Q: What does r²SCAN+rVV10 give for Cs2AuTaS4 in Fddd?
A: The absolute value of eQV_zz/h at the tantalum nucleus is 229 MHz, the highest zero-field quadrupole resonance frequency of the Ta nuclei is 48.9 MHz, the principal component of the electric field gradient at the sulfur site is 7.61 ×10²¹ V/m², the EFG asymmetry (S) is 0.31, the absolute value of eQV_zz/h at the sulfur nucleus is 12.8 MHz and the highest zero-field quadrupole resonance frequency of the S nuclei is 6.49 MHz.

Q: What does r²SCAN give for Ni₂LaSrAs₂ in P3̄m1?
A: The absolute value of eQV_zz/h at the lanthanum nucleus is 23.4 MHz, the highest zero-field quadrupole resonance frequency of the La nuclei is 5.02 MHz, the principal component of the electric field gradient at the nickel site is 3.50 ×10²¹ V/m², the EFG asymmetry (Ni) is 0.00, the absolute value of eQV_zz/h at the nickel nucleus is 13.7 MHz and the highest zero-field quadrupole resonance frequency of the Ni nuclei is 6.85 MHz.

Q: What does r²SCAN give for MoGd₂Ra₃O₉ in P3̄m1?
A: The absolute value of eQV_zz/h at the molybdenum nucleus is 0.662 MHz and the highest zero-field quadrupole resonance frequency of the Mo nuclei is 0.199 MHz.

Q: What does r²SCAN+rVV10 give for La6SbAs2Te3 in C2/m?
A: The absolute value of eQV_zz/h at the arsenic nucleus is 7.23 MHz and the highest zero-field quadrupole resonance frequency of the As nuclei is 3.87 MHz.

Task: estimate the r²SCAN+rVV10 result for BiZrCa in I4/mmm.
Answer: absolute value of eQV_zz/h at the zirconium nucleus 20.9 MHz, highest zero-field quadrupole resonance frequency of the Zr nuclei 5.69 MHz, principal component of the electric field gradient at the bismuth site 4.89 ×10²¹ V/m², EFG asymmetry (Bi) 0.00, absolute value of eQV_zz/h at the bismuth nucleus 49.9 MHz and highest zero-field quadrupole resonance frequency of the Bi nuclei 8.31 MHz

Task: estimate the r²SCAN result for Ga₆RhNiBa₂ in R3̄m.
Answer: absolute value of eQV_zz/h at the nickel nucleus 9.58 MHz, highest zero-field quadrupole resonance frequency of the Ni nuclei 4.79 MHz, principal component of the electric field gradient at the rhodium site -0.33 ×10²¹ V/m², EFG asymmetry (Rh) 0.00, principal component of the electric field gradient at the gallium site -10.6 ×10²¹ V/m² and EFG asymmetry (Ga) 0.20

Q: What does r²SCAN give for Al₃Pd₂Ca in Cmcm?
A: The absolute value of eQV_zz/h at the palladium nucleus is 104 MHz and the highest zero-field quadrupole resonance frequency of the Pd nuclei is 31.0 MHz.

Task: estimate the r²SCAN result for Ni₄BaSb₂ in R3̄m.
Answer: absolute value of eQV_zz/h at the antimony nucleus 126 MHz and highest zero-field quadrupole resonance frequency of the Sb nuclei 37.7 MHz

Q: What does r²SCAN give for Ta₃ZrMg₂N₆ in C2/m?
A: The absolute value of eQV_zz/h at the zirconium nucleus is 12.3 MHz and the highest zero-field quadrupole resonance frequency of the Zr nuclei is 3.56 MHz.

Q: What does r²SCAN give for CuTi₂N in Cmcm?
A: The absolute value of eQV_zz/h at the nitrogen nucleus is 0.034 MHz and the highest zero-field quadrupole resonance frequency of the N nuclei is 0.027 MHz.

Q: What does r²SCAN give for PdCu5Ge2 in Pbam?
A: The absolute value of eQV_zz/h at the germanium nucleus is 11.0 MHz and the highest zero-field quadrupole resonance frequency of the Ge nuclei is 1.72 MHz.

Q: What does r²SCAN give for Fe₃MoHf₂ in R3̄m?
A: The absolute value of eQV_zz/h at the molybdenum nucleus is 1.46 MHz, the highest zero-field quadrupole resonance frequency of the Mo nuclei is 0.439 MHz, the principal component of the electric field gradient at the iron site is -2.98 ×10²¹ V/m² and the EFG asymmetry (Fe) is 0.19.

Q: What does r²SCAN give for NaCuZrTe2S in C2/m?
A: The absolute value of eQV_zz/h at the copper nucleus is 3.52 MHz, the highest zero-field quadrupole resonance frequency of the Cu nuclei is 1.99 MHz, the principal component of the electric field gradient at the sulfur site is -2.53 ×10²¹ V/m², the EFG asymmetry (S) is 0.94, the absolute value of eQV_zz/h at the sulfur nucleus is 4.24 MHz and the highest zero-field quadrupole resonance frequency of the S nuclei is 2.41 MHz.

Task: estimate the r²SCAN+rVV10 result for TiCu₂Cs₂Se₄ in P4₂/mcm.
Answer: absolute value of eQV_zz/h at the copper nucleus 8.46 MHz, highest zero-field quadrupole resonance frequency of the Cu nuclei 4.29 MHz, principal component of the electric field gradient at the titanium site 0.80 ×10²¹ V/m², EFG asymmetry (Ti) 0.00, absolute value of eQV_zz/h at the titanium nucleus 4.76 MHz and highest zero-field quadrupole resonance frequency of the Ti nuclei 1.02 MHz

Q: What does r²SCAN+U give for CaNiCrO₉P₂ in Pnma?
A: The absolute value of eQV_zz/h at the nickel nucleus is 5.30 MHz, the highest zero-field quadrupole resonance frequency of the Ni nuclei is 2.91 MHz, the principal component of the electric field gradient at the chromium site is 4.06 ×10²¹ V/m², the EFG asymmetry (Cr) is 0.81, the absolute value of eQV_zz/h at the chromium nucleus is 14.7 MHz and the highest zero-field quadrupole resonance frequency of the Cr nuclei is 8.13 MHz.

Task: estimate the r²SCAN result for Au₄Pd₄Mn in I4/mmm.
Answer: absolute value of eQV_zz/h at the palladium nucleus 37.6 MHz and highest zero-field quadrupole resonance frequency of the Pd nuclei 11.2 MHz